PET-OMat-S (machine-learned potential) gives monoclinic SnSi5C6 in Cm an E_f of 0.0 eV/atom.

LDA predicts that Bi substituting for Sn in TiSnS3Se in P3m1 (1 in 4) (remark: doubtful: it includes the strain energy of another functional's geometry) has a ΔE_sub of 1.4 eV.

HSEsol predicts that the (11-20) surface of Cd2HgS2Te in P3m1 (4.3 Å film) has an E_vac − E_CBM of 3.7 eV.

r2SCAN gives Ag substituting for Zn in CdZnSeTe in R3m (1 in 7) (remark: doubtful: it includes the strain energy of another functional's geometry) a ΔE_sub of 1.2 eV.

r2SCAN gives Al(Cd) in tetragonal Pd5CdSe in P4/mmm (1 of 4 replaced) (remark: doubtful: it includes the strain energy of another functional's geometry) a ΔE_sub of -1.2 eV.

PBEsol gives monoclinic Mg2CdZnSO3 in Pm an E_f of -1.7 eV/atom.

LAK gives rhombohedral Ga2AlInO6 in R3 an electron band mass of 0.29 m0.

PBE predicts that monoclinic Zr4Al2SbP in Pm (remark: doubtful: it includes the strain energy of another functional's geometry) has a mixing energy relative to Zr2AlSb and Zr2AlP in the Pmn21 structure of 15.71 meV atom⁻¹.

PBEsol+D3(BJ) predicts that a sheet of arsenolamprite (As) (3L) has an average DOS within approximately ±0.2 eV of the Fermi level of 0.069 states/eV per atom.

r²SCAN+rVV10 predicts that I(Te) in rhombohedral CrSiTe3 in R-3 (1 of 18 replaced) has a highest spin moment of any atom of 3.334 μ_B.

PBE gives δ′-NbN (10-10) in P6_3/mmc (7.7 Å thick layer) an average DOS within approximately ±0.2 eV of the Fermi level of 0.463 states/eV per atom.

LDA gives ScGaYAlN4 in Pm (remark: doubtful) a directionally averaged hole effective mass (harmonic mean) of 1.147 m0.

PBEsol predicts that α-LiAlO2 (11-20) (5.7 Å thick layer) has an E_vac − E_CBM of 2.5 eV.

r²SCAN+D3(BJ) gives a sheet of rhombohedral BeSiCTe in R3m (3L) (remark: doubtful) an E_vac − E_F of 4.9 eV.

PBE predicts that the (001) surface of HfZr2N3 in Immm (14.6 Å film) has a surface energy per unit area of 2.5 J/m2.

PBEsol gives Cl(S) in Zr2CS MAX phase in P6_3/mmc (1 of 8 replaced) an average DOS within approximately ±0.4 eV of the Fermi level of 0.247 states/eV per atom.

PBE+D3(BJ) gives VPt3Se8 in P-3m1 an average DOS within approximately ±0.4 eV of the Fermi level of 0.383 states/eV per atom, a spin polarization ratio near the Fermi energy of 42.67 % and a highest spin moment of any atom of 1.579 μ_B.

HSE06@PBE predicts that a sheet of WSSe in P-3m1 (2 layers) has an E_vac − E_CBM of 3.1 eV.

PBEsol predicts that orthorhombic ThGe2 (100) in Cmmm (8.0 Å thick layer) has a surface energy per unit area of 1.2 J/m2.

PET-OMat-S (machine-learned potential) gives As(Ge) in diamond-cubic Ge (1 of 32 replaced) a ΔE_sub of 0.1 eV.

PET-OMat-S (machine-learned potential) predicts that Co3Cu2AgSn2 in Pmm2 has a bulk elastic modulus of 116 GPa.

LDA predicts that a sheet of Janus PtSSe in P3m1 (1L nanosheet) has a computed band-gap energy of 1.4 eV.

LDA gives tetragonal LiZrSiP in P4/nmm (remark: without LO-TO splitting) a highest-frequency Γ mode without LO–TO splitting of 520 1/cm.

PBEsol gives a neutral Li interstitial in LaYCl6 in P-6 (24-atom cell) a greatest distance moved by any host atom of 0.150 Å.

PBE predicts that a neutral Si-on-Mg antisite (next to 8 Li, 2 Mg and 4 Si) in Li2MgSi in P-43m (32-atom cell, from the pure elements) (remark: doubtful: it includes the strain energy of another functional's geometry) has an E_form of 1.4 eV.

HSE03 predicts that the (100) surface of MgZnHgTe3 in Imm2 (11.2 Å film) has an E_vac − E_CBM of 3.8 eV.

r2SCAN gives zinc-blende BAs (110) (5.1 Å thick layer) (remark: doubtful) an E_vac − E_F of 5.7 eV.

PW91 predicts that rhombohedral ordered CdS0.8Se0.2 (11-20) in R3m (4.2 Å thick layer) has an ionization potential (IP) of 5.8 eV.

PBE predicts that monoclinic Hf6C5 (110) in C2/m (4.7 Å thick layer) has a surface energy per unit area of 2.8 J/m2.

RPBE gives rhombohedral YAlO3 (11-20) in R-3c (10.6 Å thick layer) an ionization potential (IP) of 6.3 eV.

PBEsol gives cubic perovskite RbMnF3 (remark: not the ground state) a magnetic moment of 1.0 μB/atom.

PBE gives monoclinic InGa5As6 (010) in Cm (12.4 Å thick layer) an E_vac − E_CBM of 4.1 eV.